First-principles data

CrRu6Pd2 in Immm by MACE-MPA-0 (machine-learned potential) => bulk elastic modulus 254 GPa
cubic gallium(III) arsenide, substitutional indium impurity at the gallium site, 1 in 27 by LDA (remark: doubtful: it includes the strain energy of another functional's geometry) => substitutional energy 0.4 eV
ordered Hf$_{0.8}$Ti$_{0.2}$S$_{0.2}$Se$_{1.8}$, neutral titanium-on-hafnium antisite (site 2 of 4) in a sheet, 30-atom cell by HSE => VBM depth below vacuum 6.1 eV
Ni$_2$Cu$_7$(10$\bar{1}$0) surface in P$\bar{3}$1m, No. 162, 11.2 Å film by r2SCAN+rVV10 => E$_{vac}$ − E$_F$ 4.6 eV
Y$_4$Pt$_4$GaSn$_5$ in P1, No. 1 by PET-MAD-S 1.6 (machine-learned potential) => bulk elastic modulus 98 GPa
AgCuAl in P21/m, (010) surface, 8.8 Å film by EAM (force field) => surface formation energy 1.1 J/m^2
Zr$_5$Fe$_4$Rh(1 1 0) surface in P4/mmm, No. 123, 8.9 Å film by r²SCAN => magnetic moment 0.4 μ_B/atom
RhPd$_3$(1 0 0) surface in I4/mmm, No. 139, 5.8 Å film by GGA-PBEsol => degree of spin polarisation around E$_F$ 0.03 %, largest atomic spin magnetic moment 0.427 Bohr magnetons